DFT results

According to rev-vdW-DF2, W(NtBu)2(NMe2)2 adsorbed on bare Cu(111) (adsorbed as the whole molecule, 0.67 per square nanometre) has a shortest N(adsorbate)-Cu(surface) bond length of 2.15 Å.